DFT results

Calculations on Rb₃K₃H₄Cl₂ (space group C2) with PBEsol+D3(BJ) (remark: doubtful) yield a hole mass (harmonic mean over directions) of 2.461 m_e.
With BLYP+D3, we obtain for C₄H₈N₁₀O₈ (space group P1̄) (remark: doubtful) a hole mass (harmonic mean over directions) of 3.734 m_e.
With r2SCAN+D3(BJ), we obtain for MoAg₂MgSe₄ (space group I4̄) (remark: not the ground state; doubtful) a hole mass (harmonic mean over directions) of 1.253 m_e.
Calculations on HgCdBeSe₃ (space group Cm) with GGA-PBEsol yield a hole mass (harmonic mean over directions) of 0.161 m_e, a shear modulus (Hill average) of 21.88 GPa, a Young's modulus (Hill average) of 58.35 GPa, a Poisson's ratio (Hill average) of 0.334 and a longitudinal speed of sound in a polycrystal of 3.690 km/s.
With PBEsol+D3, we obtain for ordered Si₀.₃₇₅Ge₀.₆₂₅O₂ (space group P1) (1.5 GPa) a hole mass (harmonic mean over directions) of 3.817 m_e.
Calculations on Li₂HAsS₄ (space group P1) (fixed Li₂HPS₄ cell) with DFT-LDA yield a hole mass (harmonic mean over directions) of 1.458 m_e.
Calculations on Cs₂SiH₆ (space group Fm3̄m) (uniaxially strained by +1% along [001]) with r²SCAN (remark: doubtful) yield a hole mass (harmonic mean over directions) of 1.997 m_e.
Calculations on C5H3Cl2HgI2Bi (space group C2/c) with r2SCAN+D3(BJ) yield a hole mass (harmonic mean over directions) of 2.996 m_e.
With mBJ, we obtain for NbHfCaNaO₆ (space group F4̄3m) (fixed NaSrHfNbO₆ cell) (remark: doubtful) a hole mass (harmonic mean over directions) of 1.753 m_e.
Calculations on Sr₂PI (space group R3̄m) with TASK (remark: doubtful) yield a hole mass (harmonic mean over directions) of 1.114 m_e.
With rVV10, we obtain for TaTl₂CsSe₄ (space group I4̄2m) a hole mass (harmonic mean over directions) of 0.583 m_e.
Calculations on B₆NP₅ (space group Pmm2) with DFT-LDA yield a hole mass (harmonic mean over directions) of 0.297 m_e.
Calculations on AlGaN2 (space group P3m1) (+2.4% uniaxial strain along [0001]) with SCAN yield a hole mass (harmonic mean over directions) of 0.576 m_e, an energy relative to the unstrained cell of 7.346 meV/atom and a uniaxial stress, positive in tension of 9.139 GPa.
Calculations on ZnCs₂Si (space group Cmcm) (ε_biax = -2% in the (001) plane) with DFT-LDA yield a hole mass (harmonic mean over directions) of 0.573 m_e.
With r2SCAN+D3(BJ), we obtain for Ga₅In₃Se₅S₃ (space group P3m1) (ε_biax = +0.75% in the (0001) plane) a hole mass (harmonic mean over directions) of 0.359 m_e, an energy relative to the unstrained cell of 0.916 meV/atom and a mean in-plane stress, positive in tension of 0.838 GPa.
Calculations on normal spinel magnesium aluminate (ε_biax = -1% in the (110) plane) with SCAN yield a hole mass (harmonic mean over directions) of 2.078 m_e.
Calculations on Hg₃Be₂S₄Se (space group Imm2) with MS-PBEl yield a hole mass (harmonic mean over directions) of 0.250 m_e.
Calculations on Sc₂Ba₂O₅ (space group C2/m) with r²SCAN (remark: doubtful) yield a hole mass (harmonic mean over directions) of 2.280 m_e.
With rev-vdW-DF2, we obtain for Mo₂W₂S₂Te₅Se (space group Cm) ((001) biaxial strain, ε_∥ = +3%, ε_⊥ = 0) a hole mass (harmonic mean over directions) of 1.429 m_e, an energy relative to the unstrained cell of 22.04 meV/atom and a mean in-plane stress, positive in tension of 4.835 GPa.
With r²SCAN, we obtain for Ga₄HgAs₄Se (space group R3m) a hole mass (harmonic mean over directions) of 0.096 m_e.
Calculations on Cd₃Sn₃SSe₅ (space group P3m1) (fixed Pb₃Cd₃SSe₅ cell) with GGA-PBEsol yield a hole mass (harmonic mean over directions) of 0.826 m_e.
Calculations on Cd2HgZnS4 (space group Pm) with DFT-LDA yield a hole mass (harmonic mean over directions) of 0.277 m_e.
With GGA-PBEsol, we obtain for SnBa₂Te₃ (space group C2/c) (remark: doubtful) a hole mass (harmonic mean over directions) of 1.124 m_e.
Calculations on MgAg₂GeSe₃Te (space group Cm) with r²SCAN yield a hole mass (harmonic mean over directions) of 0.232 m_e.
Calculations on wolframite-type MgWO4 (space group P2/c) (+1% biaxial strain in the (001) plane) with GGA-PBEsol (remark: doubtful) yield a hole mass (harmonic mean over directions) of 2.495 m_e.
With r²SCAN, we obtain for ZnTa2O6 (space group C2) (+2.4% biaxial strain in the (001) plane) a hole mass (harmonic mean over directions) of 1.940 m_e and a mean in-plane stress, positive in tension of 6.234 GPa.
Calculations on Cd₄GeSiO₈ (space group P2/m) (fixed Cd₄SnSiO₈ cell) with r²SCAN (remark: doubtful) yield a hole mass (harmonic mean over directions) of 4.944 m_e.
With GGA-PBEsol, we obtain for MnNaPO₅ (space group P1̄) (remark: doubtful) a hole mass (harmonic mean over directions) of 1.343 m_e.
With rVV10, we obtain for C₂H₆Zn (space group P2₁/c) (2 GPa) (remark: doubtful) a hole mass (harmonic mean over directions) of 1.923 m_e.
With r2SCAN+D3(BJ), we obtain for HfPtS4 (space group P1) (at 1.5 GPa) (remark: doubtful) a hole mass (harmonic mean over directions) of 0.969 m_e.
Calculations on KAsTi2O6 (space group Amm2) (at 6 GPa) with r²SCAN yield a hole mass (harmonic mean over directions) of 1.636 m_e.
Calculations on CdSnZn2Te4 (space group Ama2) with GGA-PBEsol (remark: doubtful: the gap is so narrow that the bands may be inverted) yield a hole mass (harmonic mean over directions) of 0.396 m_e.